r2SCAN meta-GGA gives Cr2Al (I4/mmm) a square root of the per-axis mean-square displacement (MSD) of Cr at 0 K of 0.039 Å and a square root of the per-axis mean-square displacement (MSD) of Al at 0 K of 0.047 Å.